* In2AlPd9 (Immm, orthorhombic), (001) in-plane biaxial strain of +0.8%: PET-MAD-S 1.6 (machine-learned potential) volume 15.6 Å³/atom
* Zn2BeHgS2Se2 (P2, monoclinic), shear strain of +1.5% between the [001] and [010] directions: DFT-LDA calculated band gap 0.92 eV